formula, symmetry, method, shear modulus [GPa], Young's modulus [GPa]
tetragonal FeNb11O12, I4/mmm, r2SCAN+U, 137, 346
orthorhombic YCuGaSi, Cmcm, r2SCAN, 72, 177
BeGaBO4, R3, r2SCAN, 96, 248
rhombohedral Li6VSe4Br3, R3, r2SCAN, 8, 23